Formula, Symmetry, System, Functional, Remark, Formation enthalpy [eV], measured
Cd3S2Te2Zn, #35, "Va_Cd^0 center (site 1 of 2), 32-atom cell, from the pure elements", PET-OMat-S (machine-learned potential), -, 2.2, -
2H-molybdenum diselenide, #194, "Mo_Se^0 center, under +3.6% of biaxial strain in the (0001) plane, 24-atom cell, Mo-rich", rev-vdW-DF2, -, 4.1, -
LaYTe6, -, "neutral Te vacancy (next to 4 Te and 2 Y) in a sheet, 32-atom cell, from the pure elements", SevenNet-0 (machine-learned potential), -, 0.3, -
platinum, #225, "Va_Pt^0 center, 27-atom cell, from the pure elements", GGA-PBEsol, -, 0.9, "Pt (fcc, Fm-3m): vacancy formation energy = 1.51 eV (monovacancy, quenching)"
hafnium zirconium titanium oxide HfZrTi2O8, #119, "Va_Ti^0 center (site 2 of 2), 36-atom cell, from the pure elements", MACE-MPA-0 (machine-learned potential), -, 14.1, -
GeO4Pb, #31, "Va_Ge^0 center, 24-atom cell, from the pure elements", GGA-PBE, doubtful: it includes the strain energy of another functional's geometry, 9.8, -
InAlN2, I-42d, "neutral Al vacancy, 32-atom cell, from the pure elements", GGA-PBE, -, 9.1, -
C2N3Ti5, #12, "Va_N^0 center (site 2 of 2), 30-atom cell, from the pure elements", GGA-PBEsol, -, 2.8, -
hafnium zirconium carbide Hf4ZrC5, #166, "Va_Hf^0 center (site 1 of 2), 30-atom cell, from the pure elements", PET-MAD-S 1.6 (machine-learned potential), -, 9.4, -
TiWAl6, C2/m, "neutral Al vacancy (next to 8 Al, 2 Ti and 2 W), 24-atom cell, from the pure elements", r²SCAN, -, 1.8, -
AlB5N6, Cm, "neutral B vacancy (site 5 of 5), 36-atom cell, from the pure elements", rVV10, -, 8.9, -
Pt3S2Se4, #12, "Va_Pt^0 center (next to 4 S and 2 Se), 27-atom cell, from the pure elements", PBE+D3(BJ), -, 3.1, -